According to LDA, Ta$_{2}$NbV$_{3}$N$_{6}$ (tantalum niobium vanadium nitride) in P31m has a V/N of 11.4 Å³/atom.